First-principles data

| Compound | Space group | Case | Theory | Remark | Result |
|---|---|---|---|---|---|
| hydroxylated monoclinic HfO<sub>2</sub>(-111) with 2.3×10¹⁴ cm⁻² terminal and 2.3×10¹⁴ cm⁻² bridging OH groups | - | reaction O-Sn(NMe2)3* + H2O → O-Sn(NMe2)2(OH)* + HNMe2 (co-reactant's ligand exchange; following O-H* + Sn(NMe2)4 → O-Sn(NMe2)3* + HNMe2; the grafted Sn is bonded to two O of the surface), cell cross-section 1.31 nm² parallel to the surface | rev-vdW-DF2//r²SCAN+rVV10 | not checked against measurements | adsorption energy before reaction (negative if bound) -1.19 eV; reaction energy after desorption of the gaseous product, relative to the separated reactants -0.38 eV; pre-desorption reaction energy, from separated reactants to adsorbed products -0.77 eV; product desorption energy 0.38 eV |
| clean NiSi(010) surface (indexed in Pnma with b as the shortest axis) | - | Si atom (in C3H10NSi; bonded to N and 3 C) of reacted SiMe3(NHSiMe3) (split into C3H9Si (on Si) and C3H10NSi (on Si)), coverage = 0.44/nm2 | RPBE ΔSCF on r²SCAN+rVV10 geometries | not checked against measurements; the thin slab distorts; the surface is metastable, as it has a lower form; other products may be lower | core-level Si 2p3/2 binding-energy shift (relative to Si bonded to N and 3 C in gaseous SiMe3(NHSiMe3), after adding the adsorbate-free surface's work function) -0.84 eV |
| Si | Fd-3m | Re on Si's site at the perfect 60° dislocation, Burgers vector 1/2⟨110⟩, line along ⟨110⟩, glide plane (111), core structure: glide set, with a 5/7 ring and its core atoms paired along the line, one defect per 15.4 Å of line | r²SCAN | this method missed its lab check | defect–dislocation binding energy at E<sub>F</sub> = E<sub>V</sub> + 0.21 eV, positive for attraction 1.04 eV; defect–dislocation binding energy at E<sub>F</sub> = E<sub>V</sub> + 0.34 eV, positive for attraction 0.91 eV |
| α-cristobalite SiO2(101) with 4.9 single silanols per nm² | - | band of the Si-O stretch of O bonded to Mo and Si (mixed with the Mo-O stretch of O bonded to Mo and Si; one mode per cell) at the reacting site after the step O-MoOCl3* + H2S → O-MoOCl2(SH)* + HCl (earlier: MoOCl4 binds at O-H and loses Cl as HCl), 1.6 nm² cell | GGA-PBEsol | the product may have lower forms | average bond length for the stretching mode 1.664 Å |